{"formula": "Ir4P3N5", "sg": "P1, triclinic", "xc": "TPSS", "remark": "doubtful: it includes the strain energy of another functional's geometry", "energy of mixing from IrN2 and IrP2 in the P21/c structure [meV/atom]": 39.06}